Crystal & Symmetry & System & Functional & Remark & Result \\
\hline
(10$\bar{1}$0) delafossite AgInO$_{2}$ surface & - & 3.8 Å thick film & r2SCAN & - & mean nearest-neighbor separation 2.057 Å; extent of the slab's atomic coordinates along the surface normal 3.734 Å; min. internuclear distance 1.994 Å \\
monoclinic Ti$_{5}$Co$_{2}$ & #15 & - & PBEsol & doubtful: it relaxed to a cell whose proportions differ from the given one's by over 8% & N(E) within ~0.4 eV of E$_{F}$ 1.101 states/eV per atom \\
tetragonal Ga$_{2}$Se$_{3}$ & #109 & neutral Se-on-Ga antisite defect (Se$_{Ga}$), Ga-rich environment, 40 atoms per supercell & SevenNet-l3i5 (machine-learned potential) & - & E$_{f}$ 3.44 eV \\
(010) orthorhombic CoPt$_{3}$Ni$_{2}$ surface & #65 & 5.7 Å thick film & PBEsol+DMFT & - & theoretical electronic band gap 0.00 eV \\
(010) monoclinic La$_{3}$Rh$_{4}$Ga$_{2}$ surface & #12 & 8.4 Å thick film & HSE06 & doubtful: it includes the strain energy of another functional's geometry & surface energy per unit area 1.18 J m-2 \\
hexagonal Nb$_{2}$RhAl$_{3}$ & #194 & - & MS0 & - & theoretical electronic band gap 0.00 eV \\
tetragonal Sr$_{8}$Sb$_{5}$S & #82 & neutral Sr self-interstitial (Sr$_{i}$), 28-atom supercell & HSE06 & - & N(E) within ~0.4 eV of E$_{F}$ 0.001 states/eV per atom \\
cubic PdCu$_{4}$Sb & #216 & neutral Cu vacancy (V$_{Cu}$), supercell size: 24 atoms, reference: pure elements & r2SCAN & - & E$_{f}$ 0.61 eV \\